DFT results

BaCu2AlS4 (I-42m, #121)
functional: PET-OMAD-S (machine-learned potential)
remark: without LO-TO splitting
highest zone-center phonon: 445 cm⁻¹

Mg2TaIn (P4/mmm, #123)
functional: SOGGA11
remark: without LO-TO splitting
highest zone-center phonon: 273 cm⁻¹

chalcopyrite AgGaTe2, +3% biaxial strain in the (110) plane, other dimensions held
functional: PET-OMat-S (machine-learned potential)
remark: without LO-TO splitting
highest zone-center phonon: 177 cm⁻¹

Lu2SiO5 (C2/c, #15)
functional: SevenNet-l3i5 (machine-learned potential)
remark: without LO-TO splitting
highest zone-center phonon: 773 cm⁻¹

Rb2InBiI6 (R3, #146), at 2 GPa
functional: PBEsol
remark: without LO-TO splitting
highest zone-center phonon: 126 cm⁻¹

Mg3SnS4 (P4/mmm, #123), +3.6% shear strain between [100] and [001]
functional: CHGNet 0.3.0 (machine-learned potential)
remark: without LO-TO splitting
highest zone-center phonon: 280 cm⁻¹

ZrWS2Te2 (P3m1, #156), at 2 GPa
functional: r2SCAN+rVV10
remark: without LO-TO splitting
highest zone-center phonon: 380 cm⁻¹

VWRuC (P-6m2, #187)
functional: PBEsol
remark: without LO-TO splitting
highest zone-center phonon: 718 cm⁻¹